Calculated properties

SevenNet-0 (machine-learned potential) run on NdCoSi3 [I4mm, no. 107] (remark: without LO-TO splitting) finished: top zone-centre optical mode = 373 cm-1
revTPSS run on BaIn2P2 [R-3m] (remark: doubtful: the gap is so narrow that the bands may be crossed or inverted) finished: calculated Eg^dir = 0.099 eV
PBEsol run on CaPdAg [Imma, no. 74] (remark: without LO-TO splitting) finished: top zone-centre optical mode = 239 cm-1
HSE06 run on BeZn3SeS3 [Pmm2, no. 25] finished: mean atomic volume = 19.2 Å^3/atom
PET-OMAD-S (machine-learned potential) run on Ti2NbC2Si [P6_3mc, no. 186] finished: minimum optical phonon frequency ω_min at the Γ point (imaginary modes negative) = 83.22 cm-1
DD-r2SCANH run on ZnCN2 [I-42d], -0.5% uniaxial strain along [110] finished: calculated Eg^dir = 6.541 eV
HSE06 run on full-Heusler CrCo2Al, (001)-plane biaxial strain: +2% (remark: doubtful: the cell isn't fully relaxed) finished: N(E) within ~0.2 eV of EF = 0.428 states/eV per atom, degree of spin polarisation around EF = 16.40 %, largest local magnetic moment (spin contribution) = 3.202 μB, E_strained − E_unstrained = -29.83 meV/atom, avg. in-plane stress (+ = tension) = -6.524 GPa
PBEsol+DMFT run on WMoC2 [Amm2, no. 38] finished: largest local d moment surviving at long times in the paramagnet = 0.066 μB, largest instantaneous d-shell moment m_inst = 1.701 μB, effective mass enhancement = 1.031